Simulation summary

According to r2SCAN, hexagonal AgCu2Al [P-6m2] has an average volume per atom of 14 Å^3/atom.
According to r²SCAN+SOC, trigonal LuAl2Si2 [P-3m1] ((0001) biaxial strain, ε = -1.6%) has an average volume per atom of 19 Å^3/atom.